* Bi2AsS2 [C2/m], (010) surface, 8.1 Å film: HISS CBM depth below vacuum 5.32 eV
* Au3CuSn4 [P-3m1], neutral gold vacancy (site 3 of 4), pure-element reservoirs, 48-atom supercell: HSE06 (remark: doubtful: it includes the strain energy of another functional's geometry) formation enthalpy 0.81 eV
* TiVRhGa (110) surface [F-43m], 10.8 Å slab: LDA (remark: doubtful: it includes the strain energy of another functional's geometry) E_surf 2.31 J/m2
* IrCo5 [Cm], (010) surface, 7.6 Å film: vdW-DF-cx magnetization M 1.49 μB/atom
* TlMnSbI6 [P312]: SOGGA computed largest E_g near the Fermi energy 1.589 eV, computed energy of the lowest unoccupied state relative to the highest occupied state 1.589 eV
* Ca2RuGa [R3m]: SOGGA11 density of states N(E) averaged over approximately E_F ± 0.4 eV 0.669 states/eV per atom
* Cu2CoSiO5 [C2/m], In substituting for Co, 1 in 4: r2SCAN+rVV10 (remark: doubtful: it includes the strain energy of another functional's geometry) substitution energy E_sub -0.88 eV
* CsCl-type TiCo, scandium replacing titanium, substitution level 1/16: PET-OMat-S (machine-learned potential) substitution energy E_sub 0.13 eV
* CaIr4Si2 [P42/mnm]: PBEsol density of states N(E) averaged over approximately E_F ± 0.4 eV 0.656 states/eV per atom, Hill-averaged shear modulus G_H 87.51 GPa, Young's modulus (Voigt–Reuss–Hill average) 231.9 GPa, elastic tensor component C11 297.1 GPa, elastic tensor component C12 199.1 GPa, elastic tensor component C13 154.3 GPa
* Sc3Rh2PdGa3 (10-10) surface [P-62m], 6.2 Å slab: r2SCAN+SOC (remark: doubtful: it includes the strain energy of another functional's geometry) E_surf 1.77 J/m2
* Ba2Pt6SiAs (11-20) surface [R-3m], 6.7 Å slab: r2SCAN E_surf 0.91 J/m2
* NiAs-type ScTe [P63/mmc], (11-20) surface, 18.2 Å film: HSE06 computed VBM–CBM gap 0.00 eV
* AgAu3In8 [P422]: HSE03 computed VBM–CBM gap 0.00 eV
* Hf3MnIr2 [P4/mmm], (110) surface, 9.2 Å film: HSE03 density of states N(E) averaged over approximately E_F ± 0.2 eV 0.315 states/eV per atom, electron spin polarization in an energy window around E_F -6.04 %, largest atomic spin magnetic moment 4.205 Bohr magnetons
* La2Pd4BiSb3 [P-4m2], neutral palladium on the antimony site (5-fold site), 30-atom supercell: r2SCAN mean outward NN displacement Δr around the defect 0.149 angstrom, largest displacement magnitude among host-lattice atoms 0.298 angstrom
* CrRuIrGa, thin (110)-oriented layer, roughly 10 angstroms thick: v2-sregTM (remark: not the ground state) magnetization M 0.54 μB/atom
* HfNbNiSi2 (010) surface [C2/m], 3.8 Å slab: N12 workfunction 4.13 eV
* La2Pd5P2 [P4/mmm], neutral phosphorus interstitial, 36-atom supercell: r2SCAN density of states N(E) averaged over approximately E_F ± 0.4 eV 0.299 states/eV per atom
* SrAg6Zn6 [C2/m], neutral zinc vacancy (site 1 of 3), 26-atom supercell: GAM density of states N(E) averaged over approximately E_F ± 0.4 eV 0.351 states/eV per atom
* Ba3FeTa2O9 [P-3m1]: PBEsol ΔE_f -2.85 eV/atom
* cubic YSn3 (111) surface, 8.0 Å slab: CHGNet 0.3.0 (machine-learned potential) E_surf 0.35 J/m2
* HgZnC4N4Se4 [P1], neutral nitrogen vacancy, 28-atom supercell: DD-RSH-CAM computed largest E_g near the Fermi energy 3.281 eV, computed energy of the lowest unoccupied state relative to the highest occupied state 3.281 eV, M_tot per cell 1 Bohr magnetons, largest atomic spin magnetic moment 0.480 Bohr magnetons
* Ba2MgAsSb, thin (100)-oriented layer, about 10 Å thick, orientation given in the ordered crystal's axes, with strontium in place of the outermost barium: HSE12s ionization potential (IP) 3.91 eV
* PdNiSb4 [P21/c]: PBEsol ΔE_f -0.29 eV/atom
* Se, thin (001)-oriented layer, around 11 angstroms thick, outermost selenium swapped out for tellurium: HSE12s (remark: doubtful: the cells may differ in a second way, such as a distortion that only some of them made, so their differences needn't come from the stated change) workfunction 5.38 eV
* Sr2Cu4InGe3 [P-4m2], neutral Ge vacancy (4-fold site), 30-atom cell, from the pure elements: AM05 (remark: doubtful: it includes the strain energy of another functional's geometry) formation enthalpy 1.49 eV
* Heusler MnCo2Si [Fm-3m], Ag substituting for Si, 1 in 8: PBEsol substitution energy E_sub 3.03 eV
* USeTe [Pnma]: r2SCAN density of states N(E) averaged over approximately E_F ± 0.4 eV 0.729 states/eV per atom, electron spin polarization in an energy window around E_F 86.63 %, largest atomic spin magnetic moment 2.047 Bohr magnetons
* Mg3Pd [P63cm], neutral Pd-on-Mg antisite (site 4 of 4), 24-atom cell, Pd-rich: r2SCAN+SOC (remark: doubtful: it includes the strain energy of another functional's geometry) formation enthalpy -1.08 eV
* tetragonal PbTiO3 [P4mm], ruthenium replacing titanium, substitution level 1/8: r2SCAN substitution energy E_sub 7.31 eV
* MgCrF6 (11-20) surface [P312], 7.2 Å slab: HSE06 computed VBM–CBM gap 0.58 eV
* PtGeTe (001) surface [P213], 12.5 Å slab: HSE06 computed VBM–CBM gap 0.18 eV